Computed values

HSE06 gives Cs2NiF6 in Fm-3m a computed minimum direct band gap of 4.85 eV and a mass per unit volume of 3.95 g cm⁻³.
r2SCAN+U+rVV10 predicts that GaV2O4 in P2/c has a computed minimum direct band gap of 0.17 eV.